Calculated properties

- aluminum antimonide (AlSb) (F-43m, No. 216), S_Sb substitutional defect at a 30° Shockley partial with Sb core, Burgers vector 1/6⟨112⟩, line along ⟨110⟩, glide plane (111), core structure: glide set, with its core atoms paired along the line, one defect per 17.5 Å of line: r²SCAN distance between sulfur and its closest atom in the bulk, charge +1 2.53 Å, q_Löwdin(S), bulk, defect charge +1 -0.25 e